DFT results

[r2SCAN+rVV10] Ga/Mo(110) surface alloy with 0.25 ML Ga in the top layer (remark: the added element's arrangement is assumed): vacuum work function = 4.58 eV
[r2SCAN + dilute-defect thermodynamics with r2SCAN vibrations] CaSi2 (space group R-3m), Ca on Si's site, site of multiplicity 6 and symmetry 3m, lowest such form found (remark: not checked against measurements): lg cd at thermal equilibrium, 400 °C, stoichiometric material, cd per lattice site = -28.7, log10 of the equilibrium defect concentration per lattice site at 400 °C with 0.2 at.% excess Ca = -15.5, log10 of the equilibrium defect concentration per lattice site at 400 °C with 0.2 at.% excess Si = -35.4
[LC-ωPBE-D3(BJ)/SMD//B3LYP-D4 with no outer waters] reaction [TiO(H₂O)₅]²⁺ + C₆H₈O₇ ⇌ [Ti(C₆H₇O₇)(OH)(H₂O)₃]²⁺ + 2 H₂O in aqueous solution, ligand, in any protonation state: citrate (remark: not checked against measurements, and ωB97M-V/SMD's mean absolute error on binding constants is 8.1 log units): log10 equilibrium constant (25 °C) = 0.3
[RPBE//rev-vdW-DF2] reaction Ir(hfac)(CO)2* + O* → Ir(CO)2* + CF3C(O)2CHC(CF3)O* on Ir(211), hfac: hexafluoroacetylacetonate (remark: the path may rise further; only an estimate, as no saddle converged): activation barrier with respect to the separately adsorbed reactants = 1.62 eV
[DD-r2SCAN + one-dimensional multiphonon theory with HSE06 coupling] 4H-CSi (space group P6₃mc, No. 186), point defect Cᵢ, overall spin moment 0 μB when the defect charge is +2, 1 μB when it is +1 (remark: such values missed their lab check badly, and real capture can be far faster): hole capture cross section by direct multiphonon emission at 300 K for the defect in charge state +1 = 3.3e-19 cm²
[r2SCAN+rVV10] antipolar orthorhombic (Pbca) ZrO2 with In on 12.5% of the cation sites and Ta on 12.5% of the cation sites, stress-free, one quasi-random Zr24In4Ta4O64 cell (remark: not checked against measurements): calculated band gap (counting any defect levels) = 4.02 eV
[transition-state theory on ωB97M-V//r2SCAN+rVV10] a-HfO₂ (6.7 OH/nm²), reaction C11H19O2* + H* → Hthd at a full inhibitor layer of 2,2,6,6-tetramethyl-3,5-heptanedione (enol) (bound by Hthd + OH* → C11H19O2* + H2O; 1.7 per nm²), A = 1.19 nm² per cell (remark: r2SCAN+rVV10 missed its lab check on layers' densities and losses; one patch of a glass that a learned potential made): common logarithm of the net per-site reaction rate in s⁻¹ at 150 °C, competition from other reactions ignored = -6.1, common logarithm of the net per-site reaction rate in s⁻¹ at 250 °C, competition from other reactions ignored = -1.3, common logarithm of the net per-site reaction rate in s⁻¹ at 350 °C, competition from other reactions ignored = 1.9, common logarithm of the net per-site reaction rate in s⁻¹ at 450 °C, competition from other reactions ignored = 4.0
[LC-ωPBE-D3(BJ)/SMD//B3LYP-D4] aqueous-phase hydrolysis by H2O of the Si–N bond of the SiO_xN_y model cluster Si(OSiH₃)(NH₂)₂-NHSiH₃, associative reaction in pure water with 3 more waters included explicitly (remark: this method missed its lab check; ωB97M-V's Si-N barriers are far below those from measured etch rates): ΔG‡(25 °C, largest rise from reactants or any earlier minimum) = 79.4 kJ/mol, log₁₀(k_TST/s⁻¹) per bond (pure H₂O, 25 °C) = -1.1
[DFT-PBEsol] hexagonal LaPd₅ (space group P6/mmm, No. 191), r2SCAN lattice parameters and atomic positions: resistivity–mean free path product for transport along a, constant-λ approximation = 15.0 ×10⁻¹⁶ Ω m², ρλ along the c axis at constant λ = 8.12 ×10⁻¹⁶ Ω m², ρ·λ (constant-MFP model, with ρ taken as 3/Tr σ) = 11.7 ×10⁻¹⁶ Ω m²
[r2SCAN+rVV10] trisilylamine adsorbed on Si(100)-(2×1), with one H on each dimer atom, molecular adsorption, coverage 0.85 nm⁻²: net atoms-in-molecules (Bader) charge on the adsorbate = -0.01 e, adsorption-induced change in vacuum level, ΔE_vac = -0.01 eV
[RPBE ΔSCF on r2SCAN+rVV10 geometries] bare RuAl(110), surface Ru atom (bonded to 6 Al and 4 Ru, and to O of the adsorbate; 0.1 Å above the adsorbate-free surface's top heavy atom; one of 2 alike) beside reacted W(CO)6 (split into C4O4W (on Al and Ru) and 2 × CO (on Ru)), coverage 1.00 per nm² (remark: its lab check passed, but had no case like this; its calibration, in a metal, may not carry over; other products may be lower): binding energy Eb of the ruthenium 3d5/2 level with respect to the Fermi energy after calibration to one experimental line = 278.69 eV
[PBEsol ΔSCF on HSE06 geometries] SiO₂ on the basal planes of 4H-SiC, Si atom (bonded to 4 C at 1.89 Å; 3.6 Å from the defect's centre; 5.7 Å into the 4H-SiC from the interface at the Si face (0001) of 4H-SiC) at interstitial H (charge -1; 2.5 Å into the 4H-SiC from the interface at the Si face (0001) of 4H-SiC) in a stack (remark: atoms' shifts narrowly missed their lab check; one small model of the interface; the frozen core made Si's shifts 12% too large in test molecules): ΔBE (Si 2p, same atom, with defect minus without) = -0.43 eV, Si 2p binding-energy shift excluding final-state screening, vs. the same atom with no defect = -0.44 eV, screening part of the defect-induced Si 2p core-level shift (same atom, with vs. without the defect) = 0.01 eV
[harmonic transition-state theory on RPBE//rev-vdW-DF2] surface step Al(CH₂CHCH₂)(N(CH₃)₂)* → Al(CH₂CHCH₂)* + N(CH₃)₂* on the Al/Ni-terminated NiAl(110) surface (remark: the saddle has no imaginary mode on a rigid slab): log10(kf/s⁻¹) at 200 °C = 4.8, log10(kf/s⁻¹) at 300 °C = 6.4, log10(kf/s⁻¹) at 400 °C = 7.5, log10 of the reverse reaction rate per site in s⁻¹ at unit coverages and 300 °C = 11.8
[r2SCAN with HSE06 band edges] rhombohedral GaInO₄Zn (space group R3m, No. 160), point defect W_{In} (remark: a further charge may be stable): most positive thermodynamically stable charge state = 3 e, lowest stable charge state = 0.00 e
[r2SCAN+rVV10 with HSE06 band edges] α-GeSe (space group Pnma, No. 62), point defect Sn_{Se} (remark: a charge may not be stable; such peaks were too low in GaN): Eem (radiative h⁺ capture, initial charge -1) = 0.57 eV
[r2SCAN+rVV10] monoclinic ZrO₂ (P21/c) alloyed with Ge at 6.25% of the metal sites, -1% biaxial strain relative to the polar phase's (111) plane, lowest-energy orientation for this phase, one Zr₃₀Ge₂O₆₄ SQS cell (remark: the monoclinic phase is strongly distorted): average transverse effective charge Z*T of Ge = 4.41 e, average transverse effective charge Z*T of Zr = 5.32 e, average transverse effective charge Z*T of O = -2.63 e